{"compound": "Mg3Au2In3Ge", "space_group": "Cm, No. 8", "method": "MACE-MPA-0 (machine-learned potential)", "formation energy [eV per atom]": -0.23}
{"compound": "CsBr2 (110) surface", "space_group": "I4/mmm, No. 139", "system": "13.8 Å thin film", "method": "SevenNet-0+D3(BJ) (machine-learned potential)", "surface energy [J/m²]": 0.12}
{"compound": "Au3Cu", "space_group": "C2/m", "system": "Pt substituting for Au (site 2 of 3), 1 in 24", "method": "PBEsol", "substitution energy [eV]": -0.16}
{"compound": "CaMg6ZnO8", "space_group": "P4/mmm, No. 123", "system": "point defect Li_i^{0}, 32-site supercell", "method": "r2SCAN", "remark": "doubtful", "net spin moment of the cell [μB]": 0.111, "largest spin moment on one atom [μB]": 0.037}
{"compound": "CaZn", "space_group": "R-3m", "system": "(11-20) surface, 4.3 Å film", "method": "HSEsol", "work function [eV]": 3.01}
{"compound": "ordered Sn2.5Ge0.5N4", "space_group": "R-3m, No. 166", "method": "r2SCAN", "bulk modulus [GPa]": 192}
{"compound": "Ti3Ni", "space_group": "Cmcm", "system": "(001) surface, 4.1 Å film", "method": "HSE12s", "work function [eV]": 3.88}
{"compound": "Si4TeS7", "space_group": "P1", "method": "HSE06+D3(BJ)", "remark": "doubtful: the cell and its end members may not have kept one structure", "energy of mixing from SiS2 and SiTe2 in the Ibam structure [meV/atom]": 17.65}
{"compound": "Mo2CrRuN4", "space_group": "P-3m1, No. 164", "system": "point defect Cl_N (next to 3 Mo and 3 Ru), 1 out of 16", "method": "r2SCAN", "density of states within about 0.4 eV of the Fermi level [states/eV per atom]": 0.455, "spin polarisation near the Fermi level [%]": -2.76, "net spin moment of the cell [μB]": 5.986, "largest spin moment on one atom [μB]": 2.393}
{"compound": "Cd2ZnSe3", "space_group": "Imm2, No. 44", "system": "point defect Ga_Cd, 1 out of 10", "method": "PBEsol", "substitution energy [eV]": 0.85}
{"compound": "Ba3LaO4 (100) surface", "space_group": "I4/mmm, No. 139", "system": "13.4 Å thin film", "method": "HSE06", "work function [eV]": 2.50}
{"compound": "CaBi2O6", "space_group": "P-31m, No. 162", "method": "SCAN+rVV10", "theoretical smallest direct gap [eV]": 1.944}
{"compound": "LiTaCoAl (110) surface", "space_group": "F-43m, No. 216", "system": "8.3 Å thin film", "method": "HSE06", "remark": "doubtful: it includes the strain energy of another functional's geometry", "surface energy [J/m²]": 2.40}
{"compound": "Sc3RhCo2", "space_group": "P4/mmm, No. 123", "method": "r2SCAN", "lattice constant a [Å]": 3.157, "lattice constant c [Å]": 9.533, "density [g/cm³]": 6.214, "mean distance to the nearest neighbour [Å]": 2.725, "shortest distance between two atoms [Å]": 2.710}
{"compound": "Sc3NiPtCu3", "space_group": "P-62c, No. 190", "method": "r2SCAN", "volume [Å³ per atom]": 16.4}
{"compound": "Sc2RhZn", "space_group": "P4/mmm", "method": "PBEsol", "bulk modulus [GPa]": 108}
{"compound": "Hf2AuN", "space_group": "P63/mmc, No. 194", "system": "point defect Sb_Au, 1 out of 8", "method": "PBEsol", "substitution energy [eV]": -0.05}
{"compound": "Hf2NiGe2", "space_group": "C2/m", "system": "(010) surface, 3.9 Å film", "method": "r2SCAN", "surface energy [J/m²]": 1.99}
{"compound": "CrS2", "space_group": "R3m, No. 160", "system": "isolated sheet, 1 monolayer", "method": "LAK", "hole mass (harmonic mean over directions) [m_e]": 0.849}
{"compound": "WNi2", "system": "(110) slab, slab thickness ca. 11 Å, Miller indices {111} in the underlying cubic lattice, Pd substitution at the outermost Ni positions", "method": "SOGGA", "work function [eV]": 5.27}
{"compound": "TaNb2Ru5 (100) surface", "space_group": "Pbam, No. 55", "system": "8.1 Å thin film", "method": "PBEsol", "density of states within about 0.2 eV of the Fermi level [states/eV per atom]": 0.880}
{"compound": "Ga8Se3S5", "space_group": "P1", "system": "neutral Ga vacancy (site 1 of 8), 32-atom cell", "method": "mTASK", "largest spin moment on one atom [μB]": 0.105}
{"compound": "Mg2Zn4S5Te", "space_group": "Cm", "method": "MACE-MPA-0 (machine-learned potential)", "elastic Debye temperature [K]": 287.8}
{"compound": "MoPt4Ni3", "space_group": "C2/m, No. 12", "system": "point defect Co_Ni (next to 4 Mo and 8 Pt), 1 out of 12", "method": "PBEsol", "remark": "doubtful: it relaxed to a cell whose proportions differ from the given one's by over 8%", "density of states within about 0.4 eV of the Fermi level [states/eV per atom]": 1.314, "spin polarisation near the Fermi level [%]": -14.06, "net spin moment of the cell [μB]": 4.393, "largest spin moment on one atom [μB]": 1.140}
{"compound": "RhPt8Pd2", "space_group": "C2/m", "system": "(001) surface, 5.9 Å film", "method": "PBEsol", "work function [eV]": 5.12}
{"compound": "La3Ni4Si2", "space_group": "C2/m, No. 12", "method": "SevenNet-0 (machine-learned potential)", "remark": "without LO-TO splitting", "highest zone-center phonon frequency [cm⁻¹]": 323}
{"compound": "MgYCo2Cu2", "space_group": "Imm2", "method": "LDA", "density of states within about 0.4 eV of the Fermi level [states/eV per atom]": 0.792, "spin polarisation near the Fermi level [%]": -29.87, "largest spin moment on one atom [μB]": 0.871}
{"compound": "ordered Ga0.2Al0.8N (001) surface", "space_group": "Immm, No. 71", "system": "14.4 Å thin film", "method": "LDA", "theoretical band gap [eV]": 1.22}
{"compound": "Co3OsGa", "space_group": "Cm, No. 8", "method": "MACE-MPA-0 (machine-learned potential)", "shear modulus (Hill average) [GPa]": 84.69, "Young's modulus (Hill average) [GPa]": 219.9, "highest zone-centre vibration of the computed cell [cm⁻¹]": 186.8, "energy of mixing from Os4Ga and Co4Ga in the I4/m structure [meV/atom]": 36.30, "Poisson's ratio (Hill average)": 0.298, "longitudinal speed of sound in a polycrystal [km/s]": 4.944}
{"compound": "InCrO2 (11-20) surface", "space_group": "R-3m, No. 166", "system": "9.0 Å thin film", "method": "LDA", "net magnetic moment [μB per atom]": 0.71}
{"compound": "Y6Rh5Ga", "space_group": "Immm, No. 71", "method": "PBEsol", "density of states within about 0.4 eV of the Fermi level [states/eV per atom]": 0.552, "shear modulus (Hill average) [GPa]": 37.67, "Young's modulus (Hill average) [GPa]": 101.5, "Poisson's ratio (Hill average)": 0.347, "longitudinal speed of sound in a polycrystal [km/s]": 4.544, "transverse speed of sound in a polycrystal [km/s]": 2.198}
{"compound": "Sr2CeO4", "space_group": "Pbam", "system": "(010) surface, 15.4 Å film", "method": "r2SCAN", "surface energy [J/m²]": 0.97}